Simulation summary

At the HISS level, Ru3Zn [P-6m2] shows a cell volume per atom of 13 Å³ per atom.